CoSc3 (Cmcm) by r²SCAN+SOC => Co orbital moment for magnetization along the b axis 0.038 μB
Pt3AuZn2 (P4/mmm), 197Au Mössbauer spectrum by r2SCAN meta-GGA => Mössbauer quadrupole splitting of gold -0.23 mm/s, electric field gradient Vzz at Au -2.19 ×10²¹ V/m², Au quadrupolar asymmetry parameter ηQ 0.00